First-principles data

CCSD(T)//ωB97X-D3(BJ) predicts that the gas-phase dissociative ionization e⁻ + SiCl2(PH3) → SiCl(PH3) + Cl⁺ + 2 e⁻ (remark: not checked against measurements) has an E_th (thermochemical, 0 K) of 17.01 eV.
r2SCAN-D4//ωB97X-D3(BJ) predicts that the gas-phase dissociative ionization e⁻ + BMe2(NH3) → BMe2⁺ + NH3 + 2 e⁻ (remark: not checked against measurements) has an E_th (thermochemical, 0 K) of 6.96 eV.
PBE0-D3(BJ)//ωB97X-D3(BJ) gives the gas-phase dissociative electron attachment e⁻ + SiCpCl → SiCl + Cp⁻ (remark: not checked against measurements) an E_th (thermochemical, 0 K) of 1.46 eV.
B2GP-PLYP-D3(BJ)//ωB97X-D3(BJ) gives the gas-phase dissociative electron attachment e⁻ + InOCl → InO⁻ + Cl (remark: not checked against measurements) an E_th (thermochemical, 0 K) of 0.88 eV.
PBE0-D3(BJ)//ωB97X-D3(BJ) gives the gas-phase dissociative electron attachment e⁻ + SiMe2(NEtMe) → SiMe2⁻ + NEtMe (remark: not checked against measurements) an E_th (thermochemical, 0 K) of 2.39 eV.
CCSD(T)//ωB97X-D3(BJ) gives the gas-phase ion-pair formation e⁻ + PH2(OSiMe3) → PH(OSiMe3)⁺ + H⁻ + e⁻ (remark: not checked against measurements) an E_th (thermochemical, 0 K) of 9.96 eV.
B2GP-PLYP-D3(BJ)//ωB97X-D3(BJ) gives the gas-phase ion-pair formation e⁻ + SiF(NMe2) → Si(NMe2)⁺ + F⁻ + e⁻ (remark: not checked against measurements) an E_th (thermochemical, 0 K) of 9.27 eV.
B2GP-PLYP-D3(BJ)//ωB97X-D3(BJ) gives the gas-phase dissociative electron attachment e⁻ + Mo(NtBu)2Br → Mo(NtBu)Br + NtBu⁻ (remark: not checked against measurements; spin-contaminated) an E_th (thermochemical, 0 K) of 4.66 eV.
B2GP-PLYP-D3(BJ)//ωB97X-D3(BJ) gives the gas-phase dissociative electron attachment e⁻ + Cu(acac)(PF3) → Cu(acac)⁻ + PF3 (acac: acetylacetonato) (remark: not checked against measurements) an E_th (thermochemical, 0 K) of 1.32 eV.
ωB97M-V//ωB97X-D3(BJ) predicts that the Br-loss channel forming BBrI⁻ in DEA to gaseous BBr₂I (remark: not checked against measurements) has an E_th (thermochemical, 0 K) of 2.37 eV.
r2SCAN-D4//ωB97X-D3(BJ) gives the gas-phase dissociative ionization e⁻ + TiCl3(OtBu) → TiCl2(OtBu) + Cl⁺ + 2 e⁻ (remark: not checked against measurements) an E_th (thermochemical, 0 K) of 17.35 eV.
ωB97M-V//ωB97X-D3(BJ) gives the gas-phase dissociative ionization e⁻ + MoCl3(OtBu) → MoCl2(OtBu)⁺ + Cl + 2 e⁻ (remark: not checked against measurements) an E_th (thermochemical, 0 K) of 11.09 eV.
PBE0-D3(BJ)//ωB97X-D3(BJ) gives the electron-induced dipolar dissociation of gaseous CuO₂ into O⁻ and CuO⁺ (remark: not checked against measurements; the double hybrid and the other functionals disagree; a ground state's spin is unsure) an E_th (thermochemical, 0 K) of 10.63 eV.
CCSD(T)//ωB97X-D3(BJ) gives the gas-phase dissociative electron attachment e⁻ + La(OMe)2 → La(OMe)⁻ + OCH3 (remark: not checked against measurements) an E_th (thermochemical, 0 K) of 4.14 eV.
PBE0-D3(BJ)//ωB97X-D3(BJ) predicts that the Cl-loss channel forming PtO⁻ in DEA to gaseous PtOCl (remark: not checked against measurements; a ground state's spin is unsure) has an E_th (thermochemical, 0 K) of 1.30 eV.
CCSD(T)//ωB97X-D3(BJ) gives the gas-phase dissociative ionization e⁻ + MgCl(OEt) → MgCl + OEt⁺ (rearranged) + 2 e⁻ (remark: not checked against measurements) an E_th (thermochemical, 0 K) of 10.48 eV.